We ran PET-MAD-S 1.6 (machine-learned potential) on BaSrAuP (#216) and found that its lowest Γ-point phonon frequency excluding acoustic modes (imaginary reported as negative) is 71.29 1/cm, its Tr(κL)/3 at 300 K is 1.071 W/(m·K) and its isotopically pure lattice thermal conductivity κ_pure at 300 K, averaged over x, y and z is 1.072 W/(m·K).